Computed values

* Tl-doped Si$_{3}$Ge (P-4m2, 3.12% of Ge sites substituted, 3.8×10²⁰ cm⁻³), ordered alloy, periodic dopants in charge state q = 0, undoped lattice parameters from r2SCAN, w/o SOC: DFT-r2SCAN (remark: not checked against measurements; the mass is rough, as the band is strongly mixed) doped-to-undoped band velocity ratio at the Fermi surface, corrected for supercell band folding 0.91
* selenium-doped GaSb (F-43m) with a dopant concentration of 5.5×10²⁰ atoms/cm³ (3.12% of the antimony replaced), ordered doping with neutral centers, lattice parameters constrained to undoped r2SCAN+rVV10 values, excluding spin-orbit coupling: LAK on r2SCAN geometries (remark: not checked against measurements; the mass is rough, as the band is strongly mixed) doped-to-undoped band velocity ratio at the Fermi surface, corrected for supercell band folding 0.88